DFT results

O vacancy near an interface of the Hf0.5Zr0.5O2/SiO2/Si(001) stack, 1.7 Å into the amorphous Hf0.5Zr0.5O2 from interface 2, the first interface of SiO2 with Hf0.5Zr0.5O2, at a site bonded to 3 Hf by HSE06 (remark: one site in one model; a metastable level; this method missed its lab check) => vertical level above valence band of Si (charge +1 to 0) 1.50 eV, relaxation energy after the vertical transition (charge +1 to 0) 0.86 eV, mass-weighted displacement ΔQ between the charge states (+1/0) 4.0 amu^½ Å
missing Si atom close to the Si2N2O/Si(001) heterointerface, 5.2 Å into the Si from interface 1, at a site bonded to 4 Si by HSE06 (remark: one site in one model; one charge is only metastable; a nearby site is lower; a lower state of another sort isn't counted; this method missed its lab check; includes rebonding) => vertical level above valence band of Si (charge +2 to +1) 0.07 eV, relaxation energy after the vertical transition (charge +2 to +1) 0.22 eV, vertical level above valence band of Si (charge +1 to +2) -0.37 eV, relaxation energy after the vertical transition (charge +1 to +2) 0.22 eV, mass-weighted displacement ΔQ between the charge states (+2/+1) 12.2 amu^½ Å
interstitial H near the interface of Si3N4 on Si(111), 0.3 Å into the Si from interface 1, bonded to 1 N at charge +1, bonded to 1 Si at charge -1 by HSE06 (remark: one site in one model; one charge is only metastable; its depth differs with its charge; this method missed its lab check; includes rebonding) => vertical level above valence band of Si (charge 0 to +1) 0.51 eV, relaxation energy after the vertical transition (charge 0 to +1) 1.14 eV, mass-weighted displacement ΔQ between the charge states (+1/0) 8.7 amu^½ Å